HSE06 run on Zr2MoAu [P4/mmm, tetragonal], +1.5% shear, axes [100] and [001] finished: softest optical mode frequency at q = 0 (negative if unstable) = 94.74 cm^-1
r2SCAN run on SrMgZnGa2 [I-4m2, tetragonal], under an applied pressure of 2 GPa finished: change in cell volume = -3.571 %
HSE06 run on Sr2GeS4 [P21/m, monoclinic] finished: volume = 25.5 A^3/atom
HSE06 run on Cd3PbSe4 [Pmmm, orthorhombic] finished: formation energy = -0.59 eV atom⁻¹